Simulation summary

diamond cubic Si in Fd-3m, B on Si's site next to interstitial C, charge +1, C3v symmetry, atom: the defect's B, with 1 C and 1 Si as neighbours / r²SCAN (remark: the structure may be metastable in r2SCAN) / C–B–Si bond angle 179 deg